Simulation summary

## a shorted capacitor of wurtzite Al0.67Sc0.33N (0001) between Mo(110) electrodes, 8 cation planes thick, ordered alloy with zigzag chains of the rarer cation, bcc Mo strained to fit the film, single domain, with 1/3 F added for each outermost cation at its top interface, polarized toward the top interface
PBEsol with a finer k-mesh on r2SCAN+rVV10 geometries results
remark: not checked against measurements; includes any change in the interface's reconstruction
energy change from the stoichiometric interface (relative to F2 at 0 K, uncorrected): -3.52 eV per F added

## short-circuited Rh(111)/Hf0.5Zr0.5O2(111)/Rh(111) capacitor with the film in the ferroelectric Pca2_1 phase, 6 cation planes thick, ordered alloy, fcc Rh strained to fit the film, abrupt single-domain model, polarization counted from cubic fluorite, with 1/2 F added for each outermost cation at its top interface, polarized toward the top interface
PBEsol with a finer k-mesh on r2SCAN+rVV10 geometries results
remark: not checked against measurements; the film became distorted at an interface; includes any change in the interface's reconstruction
energy change from the stoichiometric interface (relative to F2 at 0 K, uncorrected): -3.00 eV per F added